Simulation summary

## interstitial hydrogen near the interface between SiO2 and Si(001), 0.5 Å into the Si from interface 1, bonded to 1 O at charge +1, bonded to 1 Si at charge -1, Fermi level at the VBM of Si, against H2 molecules
HISS results
remark: one site in one model; its depth differs with its charge; not checked against measurements
formation energy (charge +1): 0.56 eV
formation energy (charge -1): 2.54 eV

## F_i defect in amorphous Ga-Zn oxide, cation ratio Ga:Zn = 2:1, site where it relaxes to a fluoride ion in charge state -1, d(F–Zn) = 2.01, 2.20 Å, d(F–Ga) = 2.07 Å, E_F = E_CBM, μ_F = ½E(F2)
HSE results
remark: a learned potential made the glass; not checked against measurements; one site in one model; includes a lasting rearrangement of the glass
formation energy (charge -1): -3.52 eV

## SiH3SiH2SiH2 adsorbed on Si-terminated IrSi(011) (axes b < a < c) precovered with 4.4 PF3 per nm², supercell area of 1.57 nm²
r2SCAN+rVV10//rev-vdW-DF2 results
remark: the same calculation in rev-vdW-DF2 missed its lab check on clean surfaces
formation energy (against SiH4(g) and H2(g)): -1.03 eV

## adsorbed SiHI2 on iPr-amd-precovered (1.3 nm⁻²) Ni/Si-terminated NiSi(111), 1.54 nm² cell, iPr-amd: N,N'-diisopropylacetamidinate
optB88-vdW//rev-vdW-DF2 results
remark: the same calculation in rev-vdW-DF2 missed its lab check on clean surfaces
formation energy (against HI(g), SiH4(g) and H2(g)): -2.67 eV

## O-vacancy defect near the interface of an amorphous Y2O3 film on amorphous SiO2, 3.7 Å into the a-Y2O3 layer from interface 1, bonded to 3 Y, E_F at E_V(a-Y2O3), reference: O2 molecules
HISS results
remark: one site in one model; not checked against measurements
formation energy (charge +1): 1.88 eV
formation energy (charge 0): 6.42 eV

## Hf(cyclo[CCHCHCHCH])Cp adsorbed on Hf/N-terminated HfN(100)
optB88-vdW//rev-vdW-DF2 results
remark: the same calculation in rev-vdW-DF2 missed its lab check
formation energy (against Hf(s), CH4(g) and H2(g)): 8.46 eV

## atomic Si adsorbed on Ru/Si-terminated CsCl-type RuSi(110) precovered with 6.2 C per nm², supercell area of 0.97 nm²
r2SCAN+rVV10//rev-vdW-DF2 results
remark: the same calculation in rev-vdW-DF2 missed its lab check on clean surfaces; the surface itself rearranges; may include a further rebuilding of the surface
formation energy (against SiH4(g) and H2(g)): 0.42 eV
change in adsorption energy from the clean surface (positive if weaker): 0.34 eV

## SiH3 adsorbed on Si-terminated MnP-type RhSi(011) (axes b < a < c) precovered with 4.4 PF3 per nm², supercell area of 1.58 nm²
RPBE//rev-vdW-DF2 results
remark: the same calculation in rev-vdW-DF2 missed its lab check on clean surfaces
formation energy (against SiH4(g) and H2(g)): 0.46 eV